Simulation summary

- reaction Ir(C2H4)2(Cp)* + H* → Ir(C2H4)2* + CpH* on Ir(211): RPBE//rev-vdW-DF2 (remark: this method puts whole depositions too far uphill; an adsorbate's ring lies on the surface, and has nearly left its metal) reaction energy (each species adsorbed separately) -0.88 eV
- reaction Co(CO)$_{2}$* → Co(CO)* + CO* on Al/Co-terminated CoAl(110) precovered with 6.6 CO per nm², simulation cell of 0.91 nm² in the surface plane: optB88-vdW//rev-vdW-DF2 (remark: this method puts whole depositions too far uphill; the program warned about an electronic state; the layer rearranges into a higher form than its reference, and a lower one may exist) reaction energy (each species adsorbed separately) 0.15 eV
- unpassivated Ti(0001) surface, reaction H2 → H* + H* (dissociative adsorption), 1.19 nm² slab cell: rev-vdW-DF2//r²SCAN+rVV10 (remark: not checked against measurements; its electronic state is in doubt; r2SCAN+rVV10's magnetism here may be an artefact) reaction energy (from the separated reactants to the product) -2.03 eV, reaction energy (from the separated reactants to the product, at the best site found) -2.18 eV
- H-terminated AlN(0001)-(2×2) with N adatoms, reaction CH3(g) + H* → CH4(g) (abstraction by a radical) at a surface N adatom, 1.00 nm² slab cell: rev-vdW-DF2//r²SCAN+rVV10 (remark: not checked against measurements) reaction energy (from the separated reactants to the separated products) 0.29 eV, reaction energy (from the separated reactants to the adsorbed products, before desorption) 0.19 eV, desorption energy of the gaseous product 0.10 eV